Computed values

Ti2Mo2Au6N3 (R-3m, rhombohedral) | r2SCAN meta-GGA | incompressibility: 203 GPa
Rb3Sc8S12 (P2/m) | r2SCAN meta-GGA | incompressibility: 50 GPa